Simulation summary

Q: What does rev-vdW-DF2 give for CH3CHC adsorbed on Al/Cu-terminated θ-CuAl2(101)?
A: The nearest-neighbour C_ads–Al_surf distance is 1.99 angstrom, the nearest-neighbour C_ads–Cu_surf distance is 2.10 angstrom, the longest carbon-carbon bond length in the adsorbate is 1.50 angstrom and the r(C–H) within the adsorbate is 1.10 angstrom.

Task: estimate the r2SCAN+rVV10//rev-vdW-DF2 result for SiHCl2* on iPr-amd-precovered Si-terminated CoSi2(111) (1.3 iPr-amd per nm²) (1.49 nm² cell, iPr-amd: N,N'-diisopropylacetamidinate) (remark: the same calculation in rev-vdW-DF2 missed its lab check on clean surfaces).
Answer: formation energy referenced to gas-phase HCl, SiH4 and H2 -3.05 eV

Task: estimate the HSE06 result for a gold–antimony defect pair (Au(Si)–Sb(Si)) in diamond cubic Si in Fd-3m (charge 0, spin 1, about C3v symmetry) (remark: the ground state is unsure).
Answer: combined contribution of all gold atoms to the net spin magnetisation 0.37 electrons, combined contribution of all antimony atoms to the net spin magnetisation 0.01 electrons and combined contribution of all silicon atoms to the net spin magnetisation 1.62 electrons

Q: What does r²SCAN give for arsenic on the gallium site near the HfO2/GaAs(110) interface (1.1 Å into the GaAs from interface 2, the lower (110) face of GaAs against HfO2, at a site bonded to 3 As + 1 O, Fermi level at the VBM of GaAs, against grey As and α-Ga) (remark: one site in one model; not checked against measurements)?
A: The E_f (q = +2) is 2.53 eV, the E_f (q = +1) is 2.41 eV and the E_f (q = 0) is 2.07 eV.

Q: What does harmonic transition-state theory on r2SCAN+rVV10//rev-vdW-DF2 give for the reaction BH2F* → BH2* + F* on Rh(100) (remark: the same calculation in rev-vdW-DF2 missed its lab check on barriers; the path may rise further; only an estimate, as no saddle converged; further bonds break past the saddle)?
A: The log₁₀ of the forward rate constant k_f (s⁻¹) at 200 °C is 12.0, the log₁₀ of the forward rate constant k_f (s⁻¹) at 300 °C is 12.0, the log₁₀ of the forward rate constant k_f (s⁻¹) at 400 °C is 12.0, the lg(k_rev/s⁻¹) at 300 °C, site-normalised, unit coverages is -3.4 and the log10 of the fraction of gas-phase collisions with the surface that lead to reaction at 300 °C is -0.6.

Q: What does rev-vdW-DF2 give for CoCl2 on the Co/Si-terminated (100) surface of CoSi at an initial H coverage of 15.4 atoms nm⁻² (1.17 nm² cell) (remark: this method missed its lab check on clean surfaces)?
A: The E_ad (negative = bound) is -2.91 eV and the change in adsorption energy relative to the clean surface (positive = weaker binding) is 1.06 eV.

Q: What does DD-r2SCAN give for a carbon–germanium defect pair (C(O)–Ge(Zr)) in monoclinic ZrO2 in P21/c (in its lowest form at each charge) (remark: not checked against measurements)?
A: The Ω_rel for q = +2 with E_F at the valence-band maximum is 6.1 Å3, the relaxation volume for q = +2, E_F at the CBM is 6.7 Å3, the dE_f/dε_∥ ((001) biaxial strain, tension positive, charge state +2, E_F = E_VBM) is 49 meV/% and the ∂E_form/∂ε for [100] uniaxial loading with free lateral relaxation, tensile strain positive, charge +2, Fermi energy at the VBM is 85 meV/%.

Q: What does r2SCAN+rVV10 give for the reaction Si-O + H2S → Si-SH + H-O of one molecule with one Si-O bond in Si36O75H6 model of amorphous SiO2 with a 1:6 OH-to-Si ratio (at one 1.61 Å bond picked as typical, with the attacked Si bonded to 4 O, and the leaving O to 2 Si at an angle of 156° to the bond) (remark: the glass is a bond-switching model)?
A: The zero-point vibrational energy correction for the pre-reactive complex with respect to the separated molecule and glass is 0.10 eV, the ZPE correction to the barrier measured from the separated reactants (free gas and empty glass) is 0.00 eV and the zero-point vibrational energy correction to the reaction energy (isolated molecule and bare glass as reactants) is 0.13 eV.

Task: estimate the HSE06 result for osmium replacing titanium in tetragonal SrTiO3 in I4/mcm (charge +3, spin 1/2, about C1 symmetry, nucleus: O with 1 Os at 1.82 Å, 1 Ti at 2.21 Å and 2 Sr at 2.75 to 2.80 Å, 1.82 Å from the atom with the most spin) (remark: some of the distortion may be the host's own).
Answer: net p-electron spin within the atom's projector augmented-wave sphere -0.024 electrons

Task: estimate the DD-PBE0 on HSE06 geometries result for technetium replacing magnesium in rock-salt MgO (charge +2, spin 3/2, about Oh symmetry, nucleus: Tc with 6 O at 2.02 Å, part of the defect and with the most spin) (remark: not checked against measurements).
Answer: C_Q(⁹⁹Tc) 0.00 MHz

Q: What does r2SCAN+rVV10 give for HfS2 in P-3m1 (1T polytype, in shear on (0001) along [-1100], other stresses relaxed) (remark: the indices depend on the axes' setting, which may be turned 180° about c from the usual one)?
A: The min. phonon freq. (10.5% shear strain, small-supercell q-points, excl. Γ acoustic modes, imaginary if < 0) is 1.34 THz.

Q: What does DD-r2SCAN give for silver replacing indium in c-In2O3 (on the In site with 6 O neighbours at a mean 2.19 Å, net spin 1 μB at charge +1 and 0 μB at charge 0, in a metastable form at charge +1) (remark: the host also self-traps holes; such barriers missed their lab check, and real ones can be far lower)?
A: The classical thermal barrier for hole capture from the 1D configuration-coordinate model, starting charge state 0 is 0.08 eV and the Marcus barrier for valence-band hole capture by the 0 charge state is 0.04 eV.

Task: estimate the rev-vdW-DF2 result for a bilayer of GaSe-type Ga2SSe (S-Ga-Ga-Se from the bottom) on SnS2 midway between AbC AbbA and AbC BccB stacking (sites lettered from the bottom, anions in capitals, strained to a common lattice) (remark: not checked against measurements).
Answer: electrostatic potential offset between vacuum plateaus (top minus bottom) 317.8 mV

Q: What does harmonic transition-state theory on rev-vdW-DF2 give for SiClF3* → SiF3* + Cl* on the Ni/Si-terminated NiSi(010) surface (lattice parameters b < a < c) (remark: this method missed its lab check on barriers)?
A: The log₁₀ of the forward rate constant k_f (s⁻¹) at 200 °C is 7.6, the log₁₀ of the forward rate constant k_f (s⁻¹) at 300 °C is 8.4, the log₁₀ of the forward rate constant k_f (s⁻¹) at 400 °C is 8.9, the lg(k_rev/s⁻¹) at 300 °C, site-normalised, unit coverages is 0.0 and the log10 of the fraction of gas-phase collisions with the surface that lead to reaction at 300 °C is -5.4.

Q: What does LAK on r2SCAN geometries give for a Zn atom (bonded to 5 O; 3.76 Å from the defect) at an O vacancy (charge +2; the missing O was bonded to 2 In, 1 Ga and 1 Zn; nearest metals In at 2.3 Å, In at 2.6 Å, Zn at 2.7 Å, Ga at 2.7 Å and In at 3.4 Å) in amorphous 2:3:1 indium-gallium-zinc oxide (remark: such values missed their lab check; a learned potential made the glass)?
A: The nuclear quadrupole coupling constant C_Q of ⁶⁷Zn is 27.6 MHz.

Q: What does PBEsol on HSE06 geometries give for a germanium–sulfur defect pair (Ge(Si)–S(O)) in alpha-quartz SiO2 (charge -1, spin 1/2, about C1 symmetry, nucleus: Si with 4 O at 1.58 to 1.63 Å, 3.22 Å from the atom with the most spin) (remark: a lower, rearranged state exists)?
A: The atomic spin population (Voronoi partitioning) is 0.004 electrons.